Relaxed structures from a DFT study of the reaction CoCp(CO)2 → Co(C5H5)(CO)* + CO* (dissociative adsorption) on bare Ta(110)

They can include metastable forms and reference structures, such as a clean host or a free molecule. Learned potentials proposed many of the starting structures, and made any amorphous part.

A slab (C7CoH5O2Ta64), relaxed in r2SCAN+rVV10 with the first 32 atoms held:
79
Lattice="11.4097 0 0 -3.8032 10.7572 0 0 0 27.5" pbc="T T F"
Ta 0.951 1.345 6
Ta 3.803 1.345 6
Ta 6.656 1.345 6
Ta 9.508 1.345 6
Ta 0 4.034 6
Ta 2.852 4.034 6
Ta 5.705 4.034 6
Ta 8.557 4.034 6
Ta -0.951 6.723 6
Ta 1.902 6.723 6
Ta 4.754 6.723 6
Ta 7.606 6.723 6
Ta -1.902 9.412 6
Ta 0.951 9.412 6
Ta 3.803 9.412 6
Ta 6.656 9.412 6
Ta 0 0 8.329
Ta 2.852 0 8.329
Ta 5.705 0 8.329
Ta 8.557 0 8.329
Ta -0.951 2.689 8.329
Ta 1.902 2.689 8.329
Ta 4.754 2.689 8.329
Ta 7.606 2.689 8.329
Ta -1.902 5.379 8.329
Ta 0.951 5.379 8.329
Ta 3.803 5.379 8.329
Ta 6.656 5.379 8.329
Ta -2.852 8.068 8.329
Ta 0 8.068 8.329
Ta 2.852 8.068 8.329
Ta 5.705 8.068 8.329
Ta 0.947 1.348 10.646
Ta 9.509 1.347 10.642
Ta -0.001 4.032 10.641
Ta 2.843 4.02 10.64
Ta 8.555 4.035 10.645
Ta 1.883 6.699 10.598
Ta 3.82 9.438 10.598
Ta 6.665 9.426 10.641
Ta 3.803 1.343 10.652
Ta 6.647 1.359 10.663
Ta 5.702 4.036 10.67
Ta -0.967 6.727 10.663
Ta 4.755 6.723 10.665
Ta 7.603 6.725 10.67
Ta -1.9 9.414 10.653
Ta 0.937 9.422 10.667
Ta 2.792 0.043 12.907
Ta 5.637 0.043 12.923
Ta 11.402 0.003 12.898
Ta 4.759 2.638 12.911
Ta -0.947 2.687 12.862
Ta 1.897 2.696 12.898
Ta 7.596 2.736 12.893
Ta 3.83 5.29 12.942
Ta 6.7 5.347 12.946
Ta 0.991 5.375 12.947
Ta 9.46 5.373 12.893
Ta -2.803 8.08 12.911
Ta -0.063 8.117 12.923
Ta 2.868 8.057 12.852
Ta 5.797 8.072 12.942
Ta 4.771 10.721 12.948
C 2.553 6.416 14.21
C 4.31 8.9 14.211
O 1.355 7.148 14.283
O 3.22 9.786 14.284
Co 4.258 7.072 14.989
H 6.561 5.468 15.796
C 5.715 6.053 16.133
H 4.074 4.545 16.263
H 6.551 8.118 16.281
C 4.412 5.559 16.411
C 5.718 7.445 16.421
C 3.622 6.641 16.924
C 4.426 7.801 16.931
H 2.586 6.58 17.219
H 4.118 8.79 17.233

A slab (C7CoH5O2Ta64), relaxed in r2SCAN+rVV10 with the first 32 atoms held:
79
Lattice="11.4097 0 0 -3.8032 10.7572 0 0 0 27.5" pbc="T T F"
Ta 0.951 1.345 6
Ta 3.803 1.345 6
Ta 6.656 1.345 6
Ta 9.508 1.345 6
Ta 0 4.034 6
Ta 2.852 4.034 6
Ta 5.705 4.034 6
Ta 8.557 4.034 6
Ta -0.951 6.723 6
Ta 1.902 6.723 6
Ta 4.754 6.723 6
Ta 7.606 6.723 6
Ta -1.902 9.412 6
Ta 0.951 9.412 6
Ta 3.803 9.412 6
Ta 6.656 9.412 6
Ta 0 0 8.329
Ta 2.852 0 8.329
Ta 5.705 0 8.329
Ta 8.557 0 8.329
Ta -0.951 2.689 8.329
Ta 1.902 2.689 8.329
Ta 4.754 2.689 8.329
Ta 7.606 2.689 8.329
Ta -1.902 5.379 8.329
Ta 0.951 5.379 8.329
Ta 3.803 5.379 8.329
Ta 6.656 5.379 8.329
Ta -2.852 8.068 8.329
Ta 0 8.068 8.329
Ta 2.852 8.068 8.329
Ta 5.705 8.068 8.329
Ta 0.937 1.359 10.649
Ta 9.487 1.353 10.622
Ta -0.014 4.035 10.645
Ta 2.861 4.034 10.638
Ta 8.547 4.039 10.639
Ta -0.943 6.713 10.627
Ta 1.907 6.697 10.617
Ta 4.787 6.716 10.646
Ta 3.806 9.406 10.645
Ta 6.64 1.329 10.684
Ta 3.797 1.352 10.656
Ta 5.716 4.03 10.651
Ta 7.631 6.744 10.676
Ta -1.9 9.412 10.654
Ta 0.962 9.397 10.66
Ta 6.657 9.414 10.657
Ta 8.524 0.01 12.927
Ta 2.674 0.122 12.906
Ta 11.314 0.053 12.872
Ta 4.668 2.734 12.879
Ta 7.539 2.7 12.892
Ta 10.374 2.695 12.88
Ta 1.805 2.773 12.911
Ta 3.902 5.332 12.878
Ta -1.847 5.385 12.874
Ta 1.021 5.354 12.895
Ta 6.726 5.375 12.905
Ta 2.915 7.949 12.909
Ta 0.095 7.973 12.921
Ta 5.815 8.032 12.928
Ta -2.771 8.108 12.961
Ta 1.781 10.728 13.091
C 3.189 9.702 14.238
C 0.241 9.756 14.249
O 4.407 9.043 14.284
O -1.074 9.279 14.355
Co 1.667 9.024 15.189
H 0.292 6.722 16.145
H 2.992 6.67 16.12
C 0.948 7.527 16.439
C 2.373 7.502 16.422
C 0.54 8.81 16.909
C 2.833 8.768 16.882
H 3.865 9.076 16.942
H -0.479 9.152 16.989
C 1.703 9.578 17.192
H 1.726 10.6 17.537

A slab (C7CoH5O2Ta64), relaxed in r2SCAN+rVV10 with the first 32 atoms held:
79
Lattice="11.4097 0 0 -3.8032 10.7572 0 0 0 27.5" pbc="T T F"
Ta 0.951 1.345 6
Ta 3.803 1.345 6
Ta 6.656 1.345 6
Ta 9.508 1.345 6
Ta 0 4.034 6
Ta 2.852 4.034 6
Ta 5.705 4.034 6
Ta 8.557 4.034 6
Ta -0.951 6.723 6
Ta 1.902 6.723 6
Ta 4.754 6.723 6
Ta 7.606 6.723 6
Ta -1.902 9.412 6
Ta 0.951 9.412 6
Ta 3.803 9.412 6
Ta 6.656 9.412 6
Ta 0 0 8.329
Ta 2.852 0 8.329
Ta 5.705 0 8.329
Ta 8.557 0 8.329
Ta -0.951 2.689 8.329
Ta 1.902 2.689 8.329
Ta 4.754 2.689 8.329
Ta 7.606 2.689 8.329
Ta -1.902 5.379 8.329
Ta 0.951 5.379 8.329
Ta 3.803 5.379 8.329
Ta 6.656 5.379 8.329
Ta -2.852 8.068 8.329
Ta 0 8.068 8.329
Ta 2.852 8.068 8.329
Ta 5.705 8.068 8.329
Ta 6.666 1.356 10.626
Ta -0.01 4.021 10.635
Ta 2.856 4.023 10.637
Ta -0.963 6.723 10.637
Ta 1.87 6.679 10.59
Ta 6.663 9.426 10.626
Ta 0.957 1.345 10.661
Ta 9.509 1.347 10.652
Ta 3.808 1.353 10.66
Ta 5.716 4.032 10.669
Ta 8.556 4.04 10.662
Ta 4.754 6.715 10.654
Ta 7.612 6.73 10.66
Ta -1.907 9.422 10.669
Ta 0.943 9.41 10.654
Ta 3.82 9.437 10.65
Ta 2.775 7.958 12.833
Ta 2.854 0.045 12.943
Ta 5.741 0.032 12.94
Ta 11.397 0.011 12.881
Ta 1.908 2.724 12.897
Ta 4.762 2.678 12.895
Ta 7.62 2.681 12.881
Ta 10.452 2.679 12.898
Ta 0.93 5.35 12.863
Ta -1.871 5.397 12.897
Ta 6.697 5.395 12.943
Ta 5.723 8.113 12.94
Ta 8.544 8.072 12.896
Ta 8.572 0.021 12.978
Ta 3.818 5.336 12.964
Ta -0.046 8.068 12.964
C 4.121 7.233 14.208
C 1.642 8.985 14.207
O 5.233 6.46 14.41
O 0.544 9.776 14.411
Co 3.506 8.991 15.016
H 8.912 0.521 15.716
C 4.524 10.444 16.086
H 6.272 0.548 16.265
H 6.034 8.804 16.263
C 5.02 9.146 16.407
C 3.136 10.468 16.409
C 3.941 8.382 16.957
C 2.785 9.193 16.958
H 3.997 7.352 17.273
H 1.796 8.896 17.274

A slab (C7CoH5O2Ta64), relaxed in r2SCAN+rVV10 with the first 32 atoms held:
79
Lattice="11.4097 0 0 -3.8032 10.7572 0 0 0 27.5" pbc="T T F"
Ta 0.951 1.345 6
Ta 3.803 1.345 6
Ta 6.656 1.345 6
Ta 9.508 1.345 6
Ta 0 4.034 6
Ta 2.852 4.034 6
Ta 5.705 4.034 6
Ta 8.557 4.034 6
Ta -0.951 6.723 6
Ta 1.902 6.723 6
Ta 4.754 6.723 6
Ta 7.606 6.723 6
Ta -1.902 9.412 6
Ta 0.951 9.412 6
Ta 3.803 9.412 6
Ta 6.656 9.412 6
Ta 0 0 8.329
Ta 2.852 0 8.329
Ta 5.705 0 8.329
Ta 8.557 0 8.329
Ta -0.951 2.689 8.329
Ta 1.902 2.689 8.329
Ta 4.754 2.689 8.329
Ta 7.606 2.689 8.329
Ta -1.902 5.379 8.329
Ta 0.951 5.379 8.329
Ta 3.803 5.379 8.329
Ta 6.656 5.379 8.329
Ta -2.852 8.068 8.329
Ta 0 8.068 8.329
Ta 2.852 8.068 8.329
Ta 5.705 8.068 8.329
Ta 0.947 1.347 10.646
Ta 9.51 1.346 10.642
Ta -0.001 4.032 10.641
Ta 2.844 4.021 10.64
Ta 8.556 4.035 10.644
Ta 1.883 6.699 10.598
Ta 3.82 9.438 10.598
Ta 6.666 9.425 10.641
Ta 3.803 1.343 10.652
Ta 6.647 1.359 10.663
Ta 5.703 4.036 10.671
Ta -0.967 6.727 10.662
Ta 4.755 6.723 10.665
Ta 7.604 6.725 10.67
Ta -1.9 9.413 10.653
Ta 0.938 9.422 10.667
Ta 2.792 0.043 12.907
Ta 5.637 0.043 12.923
Ta 11.402 0.002 12.898
Ta 4.759 2.638 12.911
Ta -0.947 2.687 12.861
Ta 1.897 2.696 12.898
Ta 7.596 2.737 12.893
Ta 3.83 5.29 12.942
Ta 6.701 5.346 12.947
Ta 0.991 5.375 12.948
Ta 9.46 5.374 12.893
Ta -2.803 8.081 12.911
Ta -0.063 8.117 12.923
Ta 2.868 8.057 12.852
Ta 5.797 8.072 12.942
Ta 4.771 10.721 12.948
C 2.554 6.417 14.211
C 4.309 8.899 14.211
O 1.355 7.149 14.283
O 3.22 9.786 14.283
Co 4.258 7.074 14.99
H 6.558 5.465 15.796
C 5.714 6.053 16.133
H 4.067 4.551 16.266
H 6.557 8.115 16.278
C 4.409 5.565 16.413
C 5.722 7.445 16.42
C 3.625 6.65 16.928
C 4.433 7.806 16.932
H 2.589 6.593 17.225
H 4.13 8.797 17.233

A slab (C7CoH5O2Ta64), relaxed in r2SCAN+rVV10 with the first 32 atoms held:
79
Lattice="11.4097 0 0 -3.8032 10.7572 0 0 0 27.5" pbc="T T F"
Ta 0.951 1.345 6
Ta 3.803 1.345 6
Ta 6.656 1.345 6
Ta 9.508 1.345 6
Ta 0 4.034 6
Ta 2.852 4.034 6
Ta 5.705 4.034 6
Ta 8.557 4.034 6
Ta -0.951 6.723 6
Ta 1.902 6.723 6
Ta 4.754 6.723 6
Ta 7.606 6.723 6
Ta -1.902 9.412 6
Ta 0.951 9.412 6
Ta 3.803 9.412 6
Ta 6.656 9.412 6
Ta 0 0 8.329
Ta 2.852 0 8.329
Ta 5.705 0 8.329
Ta 8.557 0 8.329
Ta -0.951 2.689 8.329
Ta 1.902 2.689 8.329
Ta 4.754 2.689 8.329
Ta 7.606 2.689 8.329
Ta -1.902 5.379 8.329
Ta 0.951 5.379 8.329
Ta 3.803 5.379 8.329
Ta 6.656 5.379 8.329
Ta -2.852 8.068 8.329
Ta 0 8.068 8.329
Ta 2.852 8.068 8.329
Ta 5.705 8.068 8.329
Ta 0.948 1.344 10.625
Ta 3.803 1.32 10.623
Ta 6.662 1.366 10.601
Ta 9.49 1.379 10.633
Ta -0.05 4.036 10.61
Ta 2.783 3.96 10.552
Ta 8.531 4.073 10.646
Ta -0.942 6.735 10.646
Ta -1.875 9.426 10.641
Ta 0.977 9.381 10.647
Ta 6.693 9.48 10.606
Ta 5.67 4.025 10.667
Ta 1.906 6.689 10.709
Ta 7.598 6.774 10.674
Ta 3.834 9.431 10.693
Ta 4.741 6.723 10.778
Ta 2.863 0.013 12.928
Ta 0.046 0.098 12.91
Ta 5.713 0.064 12.895
Ta 1.826 2.636 12.9
Ta 4.722 2.591 12.895
Ta 7.582 2.74 12.869
Ta 10.384 2.742 12.884
Ta 3.612 4.978 12.913
Ta 0.797 5.33 12.912
Ta -1.888 5.414 12.908
Ta 6.612 5.45 12.89
Ta -2.783 8.121 12.878
Ta 8.508 0.14 13.019
Ta 2.96 7.95 13.046
Ta 0.071 8.066 12.981
Ta 5.878 8.427 12.997
C 4.883 6.666 13.506
C 1.7 9.112 14.241
O 3.731 6.448 14.333
O 0.481 9.771 14.35
Co 3.401 9.653 14.886
H 9.315 0.666 15.731
H 5.912 8.76 15.962
C 4.769 10.695 16.032
C 4.987 9.281 16.172
C 7.258 0.23 16.507
H 6.798 1.205 16.532
C 3.799 8.709 16.696
H 3.626 7.659 16.87
C 2.858 9.764 16.9
H 1.846 9.643 17.255

A slab (C7CoH5O2Ta64), relaxed in r2SCAN+rVV10 with the first 32 atoms held:
79
Lattice="11.4097 0 0 -3.8032 10.7572 0 0 0 27.5" pbc="T T F"
Ta 0.951 1.345 6
Ta 3.803 1.345 6
Ta 6.656 1.345 6
Ta 9.508 1.345 6
Ta 0 4.034 6
Ta 2.852 4.034 6
Ta 5.705 4.034 6
Ta 8.557 4.034 6
Ta -0.951 6.723 6
Ta 1.902 6.723 6
Ta 4.754 6.723 6
Ta 7.606 6.723 6
Ta -1.902 9.412 6
Ta 0.951 9.412 6
Ta 3.803 9.412 6
Ta 6.656 9.412 6
Ta 0 0 8.329
Ta 2.852 0 8.329
Ta 5.705 0 8.329
Ta 8.557 0 8.329
Ta -0.951 2.689 8.329
Ta 1.902 2.689 8.329
Ta 4.754 2.689 8.329
Ta 7.606 2.689 8.329
Ta -1.902 5.379 8.329
Ta 0.951 5.379 8.329
Ta 3.803 5.379 8.329
Ta 6.656 5.379 8.329
Ta -2.852 8.068 8.329
Ta 0 8.068 8.329
Ta 2.852 8.068 8.329
Ta 5.705 8.068 8.329
Ta 0.948 1.349 10.625
Ta 3.8 1.331 10.642
Ta 6.648 1.337 10.635
Ta 9.491 1.379 10.613
Ta -0.049 4.04 10.626
Ta 2.808 3.999 10.636
Ta 5.647 3.996 10.627
Ta 8.51 4.036 10.649
Ta -0.973 6.715 10.611
Ta -1.876 9.423 10.628
Ta 0.991 9.399 10.641
Ta 6.704 9.479 10.573
Ta 1.911 6.694 10.702
Ta 7.609 6.746 10.687
Ta 3.847 9.436 10.652
Ta 4.798 6.71 10.819
Ta 0.011 0.1 12.909
Ta 8.545 0.128 12.931
Ta 1.844 2.621 12.895
Ta 4.744 2.639 12.882
Ta 7.598 2.65 12.917
Ta 10.384 2.74 12.896
Ta 6.507 5.309 12.934
Ta 9.442 5.375 12.859
Ta -0.032 8.03 12.918
Ta -2.746 8.14 12.878
Ta 3.043 8.077 12.944
Ta -0.93 10.74 12.934
Ta 0.77 5.37 13.001
Ta 5.976 8.431 12.978
Ta 1.921 10.707 12.967
Ta 3.439 5.088 13.165
C 4.747 6.706 13.226
O 5.846 6.784 14.244
C 1.543 8.803 14.208
O 0.503 9.708 14.365
Co 1.752 7.015 14.826
H 3.459 4.751 15.586
H 0.773 4.473 15.759
C 2.753 5.545 15.858
C 1.325 5.37 16.005
C 3.089 6.822 16.4
H 4.077 7.255 16.423
C 0.804 6.533 16.635
H -0.234 6.715 16.867
C 1.886 7.425 16.865
H 1.805 8.417 17.281

A slab (C7CoH5O2Ta64), relaxed in r2SCAN+rVV10 with the first 32 atoms held:
79
Lattice="11.4097 0 0 -3.8032 10.7572 0 0 0 27.5" pbc="T T F"
Ta 0.951 1.345 6
Ta 3.803 1.345 6
Ta 6.656 1.345 6
Ta 9.508 1.345 6
Ta 0 4.034 6
Ta 2.852 4.034 6
Ta 5.705 4.034 6
Ta 8.557 4.034 6
Ta -0.951 6.723 6
Ta 1.902 6.723 6
Ta 4.754 6.723 6
Ta 7.606 6.723 6
Ta -1.902 9.412 6
Ta 0.951 9.412 6
Ta 3.803 9.412 6
Ta 6.656 9.412 6
Ta 0 0 8.329
Ta 2.852 0 8.329
Ta 5.705 0 8.329
Ta 8.557 0 8.329
Ta -0.951 2.689 8.329
Ta 1.902 2.689 8.329
Ta 4.754 2.689 8.329
Ta 7.606 2.689 8.329
Ta -1.902 5.379 8.329
Ta 0.951 5.379 8.329
Ta 3.803 5.379 8.329
Ta 6.656 5.379 8.329
Ta -2.852 8.068 8.329
Ta 0 8.068 8.329
Ta 2.852 8.068 8.329
Ta 5.705 8.068 8.329
Ta 0.948 1.349 10.625
Ta 3.8 1.332 10.642
Ta 6.648 1.337 10.635
Ta 9.492 1.379 10.613
Ta -0.049 4.04 10.626
Ta 2.807 3.999 10.637
Ta 5.647 3.996 10.627
Ta 8.509 4.036 10.649
Ta -0.973 6.715 10.611
Ta -1.876 9.423 10.628
Ta 0.991 9.399 10.641
Ta 6.704 9.479 10.573
Ta 1.91 6.694 10.701
Ta 7.609 6.746 10.686
Ta 3.848 9.436 10.652
Ta 4.798 6.71 10.819
Ta 0.011 0.1 12.908
Ta 8.545 0.128 12.93
Ta 1.844 2.622 12.895
Ta 4.743 2.64 12.882
Ta 7.598 2.65 12.918
Ta 10.383 2.74 12.897
Ta 6.506 5.308 12.934
Ta 9.441 5.375 12.859
Ta -0.032 8.031 12.918
Ta -2.746 8.142 12.877
Ta 3.043 8.078 12.943
Ta -0.929 10.74 12.934
Ta 0.768 5.37 13
Ta 5.976 8.431 12.977
Ta 1.922 10.707 12.967
Ta 3.436 5.088 13.17
C 4.746 6.705 13.224
O 5.843 6.783 14.244
C 1.542 8.802 14.208
O 0.502 9.708 14.365
Co 1.755 7.014 14.825
H 3.463 4.745 15.573
H 0.778 4.473 15.762
C 2.76 5.542 15.846
C 1.333 5.369 16.006
C 3.103 6.818 16.388
H 4.092 7.249 16.404
C 0.819 6.532 16.641
H -0.216 6.715 16.881
C 1.904 7.421 16.864
H 1.828 8.413 17.282

A slab (C7CoH5O2Ta64), relaxed in r2SCAN+rVV10 with the first 32 atoms held:
79
Lattice="11.4097 0 0 -3.8032 10.7572 0 0 0 27.5" pbc="T T F"
Ta 0.951 1.345 6
Ta 3.803 1.345 6
Ta 6.656 1.345 6
Ta 9.508 1.345 6
Ta 0 4.034 6
Ta 2.852 4.034 6
Ta 5.705 4.034 6
Ta 8.557 4.034 6
Ta -0.951 6.723 6
Ta 1.902 6.723 6
Ta 4.754 6.723 6
Ta 7.606 6.723 6
Ta -1.902 9.412 6
Ta 0.951 9.412 6
Ta 3.803 9.412 6
Ta 6.656 9.412 6
Ta 0 0 8.329
Ta 2.852 0 8.329
Ta 5.705 0 8.329
Ta 8.557 0 8.329
Ta -0.951 2.689 8.329
Ta 1.902 2.689 8.329
Ta 4.754 2.689 8.329
Ta 7.606 2.689 8.329
Ta -1.902 5.379 8.329
Ta 0.951 5.379 8.329
Ta 3.803 5.379 8.329
Ta 6.656 5.379 8.329
Ta -2.852 8.068 8.329
Ta 0 8.068 8.329
Ta 2.852 8.068 8.329
Ta 5.705 8.068 8.329
Ta 0.944 1.337 10.598
Ta 9.504 1.35 10.62
Ta 2.857 4.033 10.646
Ta 8.546 4.029 10.645
Ta 1.889 6.71 10.637
Ta 4.743 6.719 10.646
Ta -1.888 9.412 10.628
Ta 0.952 9.415 10.649
Ta 3.807 9.417 10.647
Ta 6.673 9.436 10.619
Ta 3.816 1.339 10.665
Ta 6.648 1.352 10.676
Ta -0.005 4.031 10.664
Ta 5.709 4.039 10.677
Ta -0.95 6.719 10.669
Ta 7.617 6.722 10.659
Ta 0.053 0.019 12.875
Ta 5.702 0.004 12.943
Ta 1.848 2.644 12.889
Ta 4.769 2.664 12.942
Ta 7.592 2.717 12.913
Ta 10.391 2.672 12.87
Ta 6.701 5.349 12.944
Ta 9.453 5.357 12.914
Ta 2.791 8.049 12.922
Ta -2.751 8.061 12.891
Ta -0.057 8.145 12.908
Ta 5.857 8.097 12.863
Ta -0.934 10.741 12.895
Ta 4.795 10.735 12.939
Ta 0.9 5.432 13.009
Ta 3.831 5.438 13.055
C 2.215 4.397 14.132
C 4.404 8.876 14.16
O 3.304 3.597 14.324
O 3.341 9.751 14.337
Co 4.694 7.132 14.849
H 4.827 4.457 15.944
C 4.801 5.512 16.161
H 6.976 6.071 16.176
C 5.945 6.359 16.319
H 2.619 5.923 16.433
C 3.636 6.278 16.47
C 5.482 7.641 16.705
C 4.055 7.59 16.791
H 6.095 8.516 16.857
H 3.409 8.421 17.028
